vdW-DF2 gives gallium on the germanium site (site 2 of 2) in monoclinic Zr$_3$Ge$_3$N$_8$ in C2, No. 5 (substitution level 1/6) (remark: doubtful: it includes the strain energy of another functional's geometry) an energy of substitution of -0.19 eV.
PET-OMat-S (machine-learned potential) predicts that molybdenum on the tantalum site in cubic W$_4$TaY in F-43m, No. 216 (substitution level 1/4) has an energy of substitution of 0.92 eV.
DFT-LDA gives lead on the antimony site (site 2 of 4) in triclinic ordered Sb$_2$S$_{2.5}$Se$_{0.5}$ in P1, No. 1 (substitution level 1/12) (remark: doubtful: it includes the strain energy of another functional's geometry) an energy of substitution of -0.22 eV.
SCAN predicts that zinc on the aluminum site in trigonal AlGa$_2$Sb$_3$ in P3m1, No. 156 (substitution level 1/4) (remark: doubtful: it includes the strain energy of another functional's geometry) has an energy of substitution of 0.56 eV.
GGA-PBEsol predicts that iron on the aluminum site (next to 4 Al and 10 Li) in trigonal Al$_4$Li$_5$ in P-3m1, No. 164 (substitution level 1/16) has an energy of substitution of 1.06 eV.
MACE-MPA-0 (machine-learned potential) gives antimony on the tin site in rhombohedral SnCdS$_3$ in R32, No. 155 (substitution level 1/6) an energy of substitution of 0.70 eV.
MACE-MPA-0 (machine-learned potential) gives hafnium on the molybdenum site in cubic Mo$_2$WTa in Fm-3m, No. 225 (substitution level 1/16) an energy of substitution of 0.60 eV.
GGA-PBEsol gives zinc on the gallium site (next to 3 As and 1 P) in trigonal Ga$_3$PAs$_2$ in P3m1, No. 156 (substitution level 1/12) an energy of substitution of 0.70 eV.
DFT-LDA gives phosphorus on the nitrogen site (site 1 of 2) in rhombohedral Hf$_4$CN$_3$ in R-3m, No. 166 (substitution level 1/12) (remark: doubtful: it includes the strain energy of another functional's geometry) an energy of substitution of 3.93 eV.
GGA-PBE gives aluminum on the zinc site (site 2 of 4) in monoclinic ordered Mg$_{0.375}$Zn$_{0.625}$O in Cm, No. 8 (substitution level 1/10) an energy of substitution of -2.52 eV.
revPBE+D3(BJ) predicts that gallium on the cadmium site in tetragonal ordered Cd$_{0.5}$Hg$_{0.5}$S in P-4m2, No. 115 (substitution level 1/8) (remark: doubtful: it includes the strain energy of another functional's geometry) has an energy of substitution of 0.08 eV.
GGA-PBE predicts that Li substituting for Mg in MgGa2O4 in I41/amd (1 in 4) has an energy of substitution of 3.56 eV.